Calculated properties

Zr3O (space group R-3c, No. 167) / PBEsol / density of states within about 0.4 eV of the Fermi energy 0.609 states/eV per atom